Computed values

r2SCAN meta-GGA gives one impact of a neutral 25 eV Ar atom on CH3/Si(111) at full coverage, one CH3 per surface Si atom (incident along the normal, on a line that passes 1.03 Å from H 2.3 Å above the top and 1.30 Å from H 2.3 Å above the top, slab at 0 K, at the moment of the greatest force on the projectile) (remark: not checked against measurements; one trajectory, not a mean) a potential energy referenced to the undisturbed surface and a distant projectile of 16.61 eV.